Calculated properties

Neutral antisite Y on the Sc sublattice in YScCu in I4mm, no. 107 (27-atom cell, from the pure elements) was studied in PET-OMat-S (machine-learned potential), where its ΔE_f equals 0.1 eV.
Within mBEEF, Fe incorporated on the Al sublattice in MnAl2Si in P6_3/mmc, no. 194 (1 in 16) (remark: doubtful: it includes the strain energy of another functional's geometry) is found to have a substitutional energy of 0.0 eV.
Within SevenNet-l3i5 (machine-learned potential), GaSn2Bi in I-42d, no. 122 is found to have a bulk elastic modulus of 28 GPa.
Co3NiSi2 in Pmn2_1, no. 31 was studied in PBEsol, where its DOS near E_F (about ±0.4 eV) equals 0.815 states/eV per atom, its spin polarisation near the Fermi level equals -17.09 % and its largest atomic spin magnetic moment equals 0.516 Bohr magnetons.
Within r2SCAN+D3(BJ), PtTiNb2S8 in P3m1 is found to have a DOS near E_F (about ±0.4 eV) of 0.370 states/eV per atom.
A neutral Al interstitial in Ga2Al in P4/mmm (54-atom cell) was studied in HISS, where its DOS near E_F (about ±0.4 eV) equals 0.318 states/eV per atom.
Mg incorporated on the La sublattice in rhombohedral LaCuO3 (25% Mg) was studied in PBEsol+DMFT, where its long-time d-shell moment in the paramagnet (maximum over sites) equals 0.107 Bohr magnetons and its largest instantaneous d-electron local moment equals 0.935 Bohr magnetons.
PuOCl(100) in P4/nmm, no. 129 (5.9 Å film) was studied in PBEsol, where its mean nearest-neighbor separation equals 2.458 Å, its vertical distance between the film's topmost and bottommost nuclei equals 3.905 Å and its smallest interatomic separation equals 2.182 Å.
Ti3VTe8 in R-3m, no. 166 was studied in rVV10, where its DOS near E_F (about ±0.4 eV) equals 0.630 states/eV per atom, its spin polarisation near the Fermi level equals 24.26 % and its largest atomic spin magnetic moment equals 1.434 Bohr magnetons.
Within LDA, AgGa2Al3(010) in C2/m, no. 12 (8.7 Å film) (remark: doubtful: it includes the strain energy of another functional's geometry) is found to have an E_surf of 1.0 J/m^2.
Within LDA, Cs2TeCl4Br2(100) in I4/mmm, no. 139 (7.5 Å film) is found to have a valence band maximum below the vacuum level of 6.5 eV.
Within PBEsol+D3, BaPo in Fm-3m, no. 225 is found to have an aggregate compressional wave velocity V_P of 2.892 km/s, an aggregate shear-wave velocity V_S of 1.612 km/s and a Debye characteristic temperature from elastic data of 152.6 K.
RhPt in P4/nmm, no. 129 was studied in HSE06, where its DOS near E_F (about ±0.2 eV) equals 0.962 states/eV per atom and its mean magnitude of the group velocity on the Fermi surface equals 5.124 10⁵ m/s.
YAuSi(11-20) in P6_3mc, no. 186 (8.5 Å film) was studied in r2SCAN+D3(BJ)-ATM+SOC (remark: doubtful), where its vacuum work function equals 3.9 eV.
Within HSEsol, Zr3Ta2C5(100) in C2/m, no. 12 (14.0 Å film) (remark: doubtful: it includes the strain energy of another functional's geometry) is found to have an E_surf of 4.6 J/m^2.
The (11-20) surface of Mg2PbF6 in P-31m (10.6 Å film) was studied in r2SCAN, where its E_surf equals 0.6 J/m^2.
The (10-10) surface of MgAgCl3 in P-31m (22.7 Å film) was studied in r2SCAN, where its E_surf equals 0.3 J/m^2.
Within PET-OMat-S (machine-learned potential), Mn3Co5Ni2(110) in P4/mmm, no. 123 (5.2 Å film) (remark: not the ground state) is found to have an E_surf of 2.3 J/m^2.
Within HSE06, Na incorporated on the Si sublattice in Nb3Si2 in P4/mbm, no. 127 (1 in 12) is found to have a substitutional energy of 4.8 eV.
Ga3AlAs2Sb2 in Amm2 was studied in BEEF-vdW, where its theoretical occupied-unoccupied gap equals 0.018 eV.
NbNiAl2 in I-4m2, no. 119 was studied in r2SCAN, where its volume equals 15 Å^3/atom.
Within BEEF-vdW, Ga2AlBAs4(11-20) in R3m, no. 160 (5.8 Å film) is found to have a valence band maximum below the vacuum level of 4.9 eV.
NbW2S3Te2Se in Cm was studied in HSE06+D3(BJ) (remark: doubtful: it includes the strain energy of another functional's geometry), where its E_form equals -0.7 eV/atom.
Within r2SCAN, a neutral In vacancy (site 4 of 4) in ordered In0.5Al0.5P0.125As0.875 in R3m, no. 160 (48-atom cell, from the pure elements) (remark: doubtful) is found to have a ΔE_f of 3.5 eV.